When the gas-phase reaction IrBr3 + NH3 → IrBr2(NH2) + HBr is calculated with transition-state theory on CCSD(T)//PBE0-D3(BJ) (remark: not checked against measurements; a ground state's spin is unsure; the program warned about an electronic state; the products need a change of spin; the barrier from the reactants' complex may be much higher), the common logarithm of the pseudo-unimolecular rate constant in s⁻¹ at 200 °C with the co-reactant at 100 Pa is 2.8, the common logarithm of the pseudo-unimolecular rate constant in s⁻¹ at 300 °C with the co-reactant at 100 Pa is 2.8 and the common logarithm of the pseudo-unimolecular rate constant in s⁻¹ at 400 °C with the co-reactant at 100 Pa is 2.9.

When the gas-phase reaction Ru(acac)3 + HF → RuF(acac)2 + Hacac (acac: acetylacetonato) is calculated with transition-state theory on PBE0-D3(BJ) (remark: not checked against measurements; the saddle lies below the separated products; the barrier from the reactants' complex may be much higher), the common logarithm of the pseudo-unimolecular rate constant in s⁻¹ at 200 °C with the co-reactant at 100 Pa is -6.0, the common logarithm of the pseudo-unimolecular rate constant in s⁻¹ at 300 °C with the co-reactant at 100 Pa is -4.5 and the common logarithm of the pseudo-unimolecular rate constant in s⁻¹ at 400 °C with the co-reactant at 100 Pa is -3.4.

When the gas-phase reaction Ir(EtCp)(cod) + NH3 → Ir(NH2)(cod) + EtCpH (cod: 1,5-cyclooctadiene) is calculated with transition-state theory on r2SCAN-D4//ωB97M-V (remark: not checked against measurements; the saddle lies below the separated products; a species has a lower, rearranged form; the barrier from the reactants' complex may be much higher), the common logarithm of the pseudo-unimolecular rate constant in s⁻¹ at 200 °C with the co-reactant at 100 Pa is -13.6, the common logarithm of the pseudo-unimolecular rate constant in s⁻¹ at 300 °C with the co-reactant at 100 Pa is -9.5 and the common logarithm of the pseudo-unimolecular rate constant in s⁻¹ at 400 °C with the co-reactant at 100 Pa is -6.7.

We ran transition-state theory on r2SCAN-D4//PBE0-D3(BJ) on the gas-phase reaction SiH3(NMe2) + H2O → SiH3(OH) + HNMe2 (remark: not checked against measurements; the barrier from the reactants' complex may be much higher) and found that its common logarithm of the pseudo-unimolecular rate constant in s⁻¹ at 200 °C with the co-reactant at 100 Pa is -3.8, its common logarithm of the pseudo-unimolecular rate constant in s⁻¹ at 300 °C with the co-reactant at 100 Pa is -2.8 and its common logarithm of the pseudo-unimolecular rate constant in s⁻¹ at 400 °C with the co-reactant at 100 Pa is -2.0.

We ran transition-state theory on CCSD(T)//PBE0-D3(BJ) on the gas-phase reaction Al(OEt)3 + H2S → Al(OEt)2(SH) + EtOH (remark: not checked against measurements; the saddle lies below the separated products; the reactants first form a complex; the barrier from the reactants' complex may be much higher) and found that its common logarithm of the pseudo-unimolecular rate constant in s⁻¹ at 200 °C with the co-reactant at 100 Pa is 3.9, its common logarithm of the pseudo-unimolecular rate constant in s⁻¹ at 300 °C with the co-reactant at 100 Pa is 3.6 and its common logarithm of the pseudo-unimolecular rate constant in s⁻¹ at 400 °C with the co-reactant at 100 Pa is 3.4.

We ran transition-state theory on PBE0-D3(BJ) on the gas-phase reaction Sn(hfac)2 + H2O → Sn(OH)(hfac) + Hhfac (hfac: hexafluoroacetylacetonato) (remark: not checked against measurements; the saddle lies below the separated products; the barrier from the reactants' complex may be much higher) and found that its common logarithm of the pseudo-unimolecular rate constant in s⁻¹ at 200 °C with the co-reactant at 100 Pa is -1.7, its common logarithm of the pseudo-unimolecular rate constant in s⁻¹ at 300 °C with the co-reactant at 100 Pa is -1.0 and its common logarithm of the pseudo-unimolecular rate constant in s⁻¹ at 400 °C with the co-reactant at 100 Pa is -0.6.

We ran transition-state theory on CCSD(T)//PBE0-D3(BJ) on the gas-phase reaction VCp2 + NH3 → VCp(NH2) + CpH (remark: not checked against measurements; the saddle lies below the separated products; the barrier from the reactants' complex may be much higher) and found that its common logarithm of the pseudo-unimolecular rate constant in s⁻¹ at 200 °C with the co-reactant at 100 Pa is -14.6, its common logarithm of the pseudo-unimolecular rate constant in s⁻¹ at 300 °C with the co-reactant at 100 Pa is -11.3 and its common logarithm of the pseudo-unimolecular rate constant in s⁻¹ at 400 °C with the co-reactant at 100 Pa is -9.0.

When the gas-phase reaction GaEt3 + NH3 → GaEt2(NH2) + C2H6 is calculated with transition-state theory on CCSD(T)//PBE0-D3(BJ) (remark: not checked against measurements; the barrier from the reactants' complex may be much higher), the common logarithm of the pseudo-unimolecular rate constant in s⁻¹ at 200 °C with the co-reactant at 100 Pa is -5.3, the common logarithm of the pseudo-unimolecular rate constant in s⁻¹ at 300 °C with the co-reactant at 100 Pa is -3.9 and the common logarithm of the pseudo-unimolecular rate constant in s⁻¹ at 400 °C with the co-reactant at 100 Pa is -2.9.